Computed values

At the r²SCAN level, Ag4SnSb (P4/mmm, #123) shows a calculated band gap of 0.00 eV. At the PET-MAD-S 1.6 (machine-learned potential) level, LiCdAs (P63mc, #186) shows a shear modulus (Hill average) of 27.26 GPa, a Young's modulus (Hill average) of 68.49 GPa, an elastic constant C11 of 98.27 GPa, an elastic constant C12 of 36.62 GPa, an elastic constant C13 of 20.12 GPa and an elastic constant C33 of 77.94 GPa. At the vdW-DF-cx level, InAl5P3Sb3 (P3m1, #156) shows a volume of 26.0 Å³ per atom. According to DD-r2SCANH, BaAu2O2 (I41/amd, #141) has a calculated band gap of 3.05 eV. According to HSE06, Cr4C5 (I4/m, #87) has a lowest optical phonon at the zone centre (negative if imaginary) of -186.3 cm⁻¹. According to PBEsol, KRhTe2 (R-3m, #166) (remark: doubtful) has a mean electronic relative permittivity of 16.76, a mean lattice thermal conductivity at 300 K of 2.902 W/(m K), a lattice thermal conductivity across the c axis at 300 K of 3.623 W/(m K), a lattice thermal conductivity along the c axis at 300 K of 1.460 W/(m K), a mean lattice thermal conductivity at 300 K with a single isotope of each element of 2.927 W/(m K) and a long-wavelength refractive index (mean over directions) of 4.094. At the r2SCAN+SOC level, Cd4SSe2Te (R3m) shows a calculated smallest direct gap of 0.156 eV. According to r²SCAN, W2Ta2Si7Ge (I4mm, #107) (remark: without LO-TO splitting) has a top optical phonon of 410 cm⁻¹.